Simulation summary

HSE06+D3(BJ) run on antimony selenide in Pnma, two-dimensional (2D) nanosheet, 1-layer finished: calculated band gap = 1.34 eV [measured: bulk Sb2Se3 (orthorhombic, Pnma): band gap = 1.2 eV]
HSE06@PBE run on Al3As3Ga2P2 in Imm2, (100) surface plane, 4.0 Å thick layer finished: calculated band gap = 2.61 eV
optB88-vdW run on Cu2Ti, (001)-cut slab, around 9 Å in thickness, indices relative to the ordered structure's axes finished: calculated band gap = 0.00 eV
GGA-PBEsol run on FeHf6Sb2 in P-62m finished: calculated band gap = 0.00 eV